Computed values

When Ti₃ScN₅ (space group Cm) is calculated with an optimally tuned hybrid, the theoretical band gap is 1.79 eV.
As measured, Sb2Se3 (phase not stated) has a band gap of 1.2 eV (direct, approximate). We ran DFT-HSE06 on Sb2Se3 (space group I-43d) and found that its theoretical band gap is 2.24 eV.